Simulation summary

## wurtzite GaN [P63mc], +2% uniaxial strain along [1-100], other dimensions held
DFT (PBE) results
strain energy per atom: 4.490 meV atom⁻¹
stress along the uniaxial loading direction (positive for tension): 6.212 GPa

## tetragonal CsO6Ti2Y [P4/mmm], 2.5 GPa
MACE-MPA-0 (machine-learned potential) results
volume: 12.3 A^3/atom